Computed values

KLa2CuO4 in P-3m1 by r2SCAN+U → net moment 0.00 μB per atom
copper zinc vanadium oxide (CuZnVO4) in C2221 by r2SCAN+U → net moment 0.00 μB per atom
Ru2AlGe2 in P-4c2 by r2SCAN+rVV10 → net moment 0.00 μB per atom
Zn2Te3I4 in P-3m1 by r2SCAN+D4 → net moment 0.00 μB per atom
In4Ge4O13F in Imm2 by r2SCAN+rVV10 → net moment 0.00 μB per atom
LiIn4P3TeS in R3m by r2SCAN+rVV10 → net moment 0.00 μB per atom
Rb2WO3(TeO3) in P-43m by r2SCAN meta-GGA → net moment 0.00 μB per atom
copper titanium oxide (Cu12Ti5O16) in I23 by HSE06 hybrid DFT → net moment 0.00 μB per atom
YSb3Te7Se2 in C2221 by r2SCAN meta-GGA → net moment 0.00 μB per atom
chalcopyrite CuInTe2 by HSE06+D3 → net moment 0.00 μB per atom
CaTaSbO6 in P312 by HSE06 hybrid DFT → net moment 0.00 μB per atom
intermetallic YNiBi in P42/mmc by r2SCAN meta-GGA → net moment 0.00 μB per atom